Computed values

DFT-r2SCAN run on LaAcK2Se4 (P2/m) finished: density = 4.699 g/cm³, average nearest-neighbor distance ⟨dNN⟩ = 3.142 Å, unit-cell parameter a = 7.809 Å, cell length b = 4.508 Å, length of lattice vector c = 8.062 Å, lattice angle β of the conventional cell = 108.8 deg
DFT-r2SCAN run on Pb3SiGe4 (R3m) finished: density = 6.947 g/cm³, average nearest-neighbor distance ⟨dNN⟩ = 2.586 Å, unit-cell parameter a = 3.883 Å, length of lattice vector c = 51.62 Å, average Pb-site bond length (4 nearest neighbors) = 3.305 Å
DFT-PBEsol run on RhFe2 (Fd-3m) finished: density = 10.13 g/cm³, average nearest-neighbor distance ⟨dNN⟩ = 2.450 Å, unit-cell parameter a = 6.554 Å, average Fe-site bond length (6 nearest neighbors) = 2.317 Å
DFT-r2SCAN run on LaTiRh2Zn (I-4m2) finished: density = 8.028 g/cm³, average nearest-neighbor distance ⟨dNN⟩ = 2.671 Å, unit-cell parameter a = 4.049 Å, length of lattice vector c = 11.56 Å, average Rh-site bond length (5 nearest neighbors) = 2.575 Å
DFT-r2SCAN run on HfZr3CN3 (P4mm) finished: density = 8.617 g/cm³, average nearest-neighbor distance ⟨dNN⟩ = 2.278 Å, unit-cell parameter a = 3.253 Å, length of lattice vector c = 9.216 Å, average Zr-site bond length (6 nearest neighbors) = 2.305 Å
DFT-r2SCAN run on RhNaCs2F6 (Fm-3m), +1.5% biaxial strain in the (001) plane finished: density = 4.967 g/cm³, average nearest-neighbor distance ⟨dNN⟩ = 2.253 Å, shortest F nearest-neighbour distance = 2.000 Å, maximum distance from F to its first-shell neighbors = 2.006 Å, out-of-plane strain normal to (001) = -1.244 %
DFT-r2SCAN run on BiRbSeTe (R3m) finished: density = 5.834 g/cm³, average nearest-neighbor distance ⟨dNN⟩ = 3.151 Å, unit-cell parameter a = 4.454 Å, length of lattice vector c = 24.89 Å, average Rb-site bond length (6 nearest neighbors) = 3.562 Å
DFT-r2SCAN run on ZnGe (Cmc2_1) finished: density = 5.727 g/cm³, average nearest-neighbor distance ⟨dNN⟩ = 2.490 Å, unit-cell parameter a = 2.675 Å, cell length b = 8.331 Å, length of lattice vector c = 7.183 Å, average Zn-site bond length (4 nearest neighbors) = 2.550 Å
DFT-r2SCAN run on ordered Al0.5In1.5SiS (C2) finished: density = 3.971 g/cm³, average nearest-neighbor distance ⟨dNN⟩ = 2.451 Å, unit-cell parameter a = 13.26 Å, cell length b = 5.926 Å, length of lattice vector c = 5.788 Å, lattice angle β of the conventional cell = 115.3 deg
DFT-r2SCAN run on SrLiP (R-3m) finished: density = 2.582 g/cm³, average nearest-neighbor distance ⟨dNN⟩ = 2.811 Å, unit-cell parameter a = 4.515 Å, length of lattice vector c = 27.44 Å, average Li-site bond length (6 nearest neighbors) = 2.616 Å
DFT-r2SCAN run on Ga5Si (P-62m) finished: density = 5.994 g/cm³, average nearest-neighbor distance ⟨dNN⟩ = 2.868 Å, unit-cell parameter a = 5.011 Å, length of lattice vector c = 4.799 Å, average Ga-site bond length (12 nearest neighbors) = 2.910 Å
DFT-r2SCAN run on ordered Hf0.5Zr0.5Ni2Cu3 (Immm) finished: density = 9.424 g/cm³, average nearest-neighbor distance ⟨dNN⟩ = 2.446 Å, unit-cell parameter a = 4.725 Å, cell length b = 8.071 Å, length of lattice vector c = 8.185 Å, Zr–neighbour distance averaged over the 6 closest atoms = 2.736 Å
DFT-r2SCAN run on GaAl2Bi3 (Imm2) finished: density = 6.444 g/cm³, average nearest-neighbor distance ⟨dNN⟩ = 2.752 Å, unit-cell parameter a = 4.511 Å, cell length b = 13.50 Å, length of lattice vector c = 6.350 Å, average Bi-site bond length (4 nearest neighbors) = 2.756 Å
DFT-r2SCAN run on In2MgSr (Fm-3m) finished: density = 5.145 g/cm³, average nearest-neighbor distance ⟨dNN⟩ = 3.296 Å, unit-cell parameter a = 7.611 Å, average Sr-site bond length (8 nearest neighbors) = 3.296 Å
DFT-r2SCAN run on NbSi4C5 (Imm2) finished: density = 3.988 g/cm³, average nearest-neighbor distance ⟨dNN⟩ = 1.899 Å, unit-cell parameter a = 3.109 Å, cell length b = 16.01 Å, length of lattice vector c = 4.439 Å, average Nb-site bond length (4 nearest neighbors) = 2.111 Å
DFT-PBEsol run on Ba2MnCo3Sb4 (C222) finished: density = 7.343 g/cm³, average nearest-neighbor distance ⟨dNN⟩ = 2.702 Å, unit-cell parameter a = 6.281 Å, cell length b = 11.38 Å, length of lattice vector c = 6.287 Å, Co–neighbour distance averaged over the 4 closest atoms = 2.509 Å
DFT-PBEsol run on Sc2PtPd (P4/mmm) finished: density = 9.362 g/cm³, average nearest-neighbor distance ⟨dNN⟩ = 2.822 Å, unit-cell parameter a = 3.313 Å, length of lattice vector c = 6.325 Å, average Sc-site bond length (12 nearest neighbors) = 2.963 Å
DFT-r2SCAN run on Rh2TaMg (I4/mmm) finished: density = 11.22 g/cm³, average nearest-neighbor distance ⟨dNN⟩ = 2.711 Å, unit-cell parameter a = 4.251 Å, length of lattice vector c = 6.732 Å, average Rh-site bond length (12 nearest neighbors) = 2.809 Å
DFT-HSE06 run on ordered Pb2Hg0.5Zn0.5Te3 (P3m1) finished: density = 6.215 g/cm³, average nearest-neighbor distance ⟨dNN⟩ = 2.919 Å, unit-cell parameter a = 4.506 Å, length of lattice vector c = 28.26 Å, average Pb-site bond length (4 nearest neighbors) = 3.189 Å
DFT-r2SCAN run on L12 Pt3Zr, -0.75% biaxial strain in the (001) plane finished: density = 17.40 g/cm³, average nearest-neighbor distance ⟨dNN⟩ = 2.823 Å, shortest Pt nearest-neighbour distance = 2.823 Å, maximum distance from Pt to its first-shell neighbors = 2.844 Å, out-of-plane strain normal to (001) = 0.741 %
DFT-r2SCAN run on ordered CdS0.2Se0.8 (I4/mmm) finished: density = 6.729 g/cm³, average nearest-neighbor distance ⟨dNN⟩ = 2.776 Å, unit-cell parameter a = 3.992 Å, length of lattice vector c = 28.18 Å, average Cd-site bond length (6 nearest neighbors) = 2.821 Å
DFT-r2SCAN run on ZrY2MgN4 (I-42m) finished: density = 4.446 g/cm³, average nearest-neighbor distance ⟨dNN⟩ = 2.144 Å, unit-cell parameter a = 5.098 Å, length of lattice vector c = 10.04 Å, average Y-site bond length (4 nearest neighbors) = 2.255 Å
DFT-r2SCAN run on FeMnCo2Sc2Ge4 (C222) (remark: not the ground state) finished: density = 6.548 g/cm³, average nearest-neighbor distance ⟨dNN⟩ = 2.504 Å, unit-cell parameter a = 5.390 Å, cell length b = 10.63 Å, length of lattice vector c = 5.389 Å, Fe–neighbour distance averaged over the 4 closest atoms = 2.390 Å
DFT-r2SCAN run on ordered CuBS0.5Te1.5 (C2) finished: density = 5.989 g/cm³, average nearest-neighbor distance ⟨dNN⟩ = 2.166 Å, unit-cell parameter a = 11.45 Å, cell length b = 5.601 Å, length of lattice vector c = 5.438 Å, lattice angle β of the conventional cell = 116.4 deg
DFT-r2SCAN run on NbHfN2 (Pmmn) finished: density = 11.05 g/cm³, average nearest-neighbor distance ⟨dNN⟩ = 2.192 Å, unit-cell parameter a = 3.158 Å, cell length b = 4.472 Å, length of lattice vector c = 6.369 Å, average Nb-site bond length (6 nearest neighbors) = 2.267 Å
DFT-r2SCAN run on PdMoTi (P4/nmm) finished: density = 8.957 g/cm³, average nearest-neighbor distance ⟨dNN⟩ = 2.634 Å, unit-cell parameter a = 3.161 Å, length of lattice vector c = 9.285 Å, average Ti-site bond length (14 nearest neighbors) = 2.894 Å
DFT-r2SCAN run on TiK2Cs2Te4 (C222) finished: density = 2.955 g/cm³, average nearest-neighbor distance ⟨dNN⟩ = 3.077 Å, unit-cell parameter a = 7.934 Å, cell length b = 15.39 Å, length of lattice vector c = 8.302 Å, average K-site bond length (4 nearest neighbors) = 3.383 Å
DFT-HSE06 run on ordered Sr0.25Ca0.75Se2 (P2) finished: density = 4.319 g/cm³, average nearest-neighbor distance ⟨dNN⟩ = 2.623 Å, unit-cell parameter a = 8.570 Å, cell length b = 4.597 Å, length of lattice vector c = 9.031 Å, lattice angle β of the conventional cell = 114.9 deg
r2SCAN+rVV10 run on SnC2N2Te2 (P-1) finished: density = 4.195 g/cm³, average nearest-neighbor distance ⟨dNN⟩ = 1.559 Å, unit-cell parameter a = 5.176 Å, cell length b = 6.044 Å, length of lattice vector c = 11.02 Å, mean first-shell distance at the Te site = 2.014 Å
DFT-r2SCAN run on In2Sn5TiO2 (I4/mmm) finished: density = 6.532 g/cm³, average nearest-neighbor distance ⟨dNN⟩ = 2.503 Å, unit-cell parameter a = 6.432 Å, length of lattice vector c = 11.10 Å, Ti–neighbour distance averaged over the 2 closest atoms = 1.858 Å, Sn–neighbour distance averaged over the 2 closest atoms = 2.605 Å
DFT-PBEsol run on CaSe3 (Pc) finished: density = 4.641 g/cm³, average nearest-neighbor distance ⟨dNN⟩ = 2.545 Å, unit-cell parameter a = 5.070 Å, cell length b = 7.074 Å, length of lattice vector c = 7.107 Å, lattice angle β of the conventional cell = 129.0 deg
DFT-r2SCAN run on Al2AuNi (P3m1) finished: density = 8.718 g/cm³, average nearest-neighbor distance ⟨dNN⟩ = 2.542 Å, unit-cell parameter a = 2.869 Å, length of lattice vector c = 8.274 Å, average Au-site bond length (12 nearest neighbors) = 2.791 Å